H-covered Si(001)-2×1, strained by −1.5% in its plane, reaction Si3H8(g) + H* → SiH3* + Si2H6(g) (exchange with a surface group; the molecule's Si atom gives one of its own H atoms to the leaving group, and takes the surface's) at a surface Si atom, 2.29 nm² cell by transition-state theory on r²SCAN+rVV10 (remark: not checked against measurements; a higher saddle may lie on the way) → log10 of the rate constant of crossing the barrier in s⁻¹ (from the adsorbed state, 800 °C) 4.1, log10 of the rate constant of crossing the barrier in s⁻¹ (from the adsorbed state, 1000 °C) 5.5
otherwise H-covered Si(001)-2×1, reaction PH3(g) → PH2* + H* (dissociative adsorption; PH2 goes to the Si atom and H to the Ge atom) at the two atoms of one dimer (bare Si and bare Ge), 2.36 nm² cell by transition-state theory on ωB97M-V//r²SCAN+rVV10 (remark: r2SCAN+rVV10 missed its lab check on barriers) → log10 of the rate constant of crossing the barrier in s⁻¹ (from the adsorbed state, 800 °C) 8.2, log10 of the rate constant of crossing the barrier in s⁻¹ (from the adsorbed state, 1000 °C) 8.8
low-cristobalite SiO2(101) with 4.9 single silanol groups per square nanometre, reaction O-Mo(NtBu)2(NMe2)* + NH3 → O-Mo(NtBu)2(NH2)* + HNMe2 (co-reactant's ligand exchange; following O-H* + Mo(NtBu)2(NMe2)2 → O-Mo(NtBu)2(NMe2)* + HNMe2; the grafted Mo is bonded to one O of the surface), 1.63 nm² cell by transition-state theory on HSE06-D3(BJ)//r²SCAN+rVV10 (remark: r2SCAN+rVV10 missed its lab check on barriers; a higher saddle may lie on the way; a lower path may exist) → log10 of the rate constant of crossing the barrier in s⁻¹ (from the adsorbed state, 300 °C) 2.3, log10 of the rate constant of crossing the barrier in s⁻¹ (from the adsorbed state, 400 °C) 3.7